Tl3La2CeSe6 in C2/m, no. 12 by DFT-HSE06 -> theoretical band gap 2.06 eV
YbCrPoO6 in P-31c, no. 163 by DFT-r2SCAN -> magnitude of m_s(Yb) with SOC 0.78 μB, magnitude of m_s(Cr) with SOC 2.05 μB